First-principles data

Task: estimate the rev-vdW-DF2//r²SCAN+rVV10 result for the etch step (*N)2(*NH)SiF + HF(g) + NH3(g) → (*N)2SiF2···*NH2 + NH3(g) (HF adding across the Si-N back bond (to *NH), with NH3 as the proton's relay) on β-Si3N4(0001) with 6.0 NH2 and 6.0 NH per nm² (1.50 nm² cell) (remark: not checked against measurements).
Answer: pre-reaction coadsorption energy of both molecules, negative when bound -1.17 eV, ΔEr from isolated reactants to desorbed products 0.18 eV, final-state energy before desorption, relative to the separated reactants -0.24 eV and product desorption energy 0.42 eV

Q: What does rev-vdW-DF2//r²SCAN+rVV10 give for the etch step (*O)3Si(OH) + HF(g) + HF(g) → (*O)3SiF + HF(g) + H2O(g) (HF replacing OH, with a second HF as the proton's relay) on SiO2 (amorphous, free surface OH: 1.4 nm⁻²) (surface Si with pre-reaction bonds to O of 1.62, 1.64, 1.64 and 1.66 Å, of which the 1.62 Å one breaks, lateral cell area 1.45 nm²) (remark: not checked against measurements; one patch of a glass that a learned potential made; one site of one small amorphous model; the surface is metastable, as it has a lower form)?
A: The ΔE_ads of the co-adsorbed reactant pair (negative if favorable) is -1.25 eV.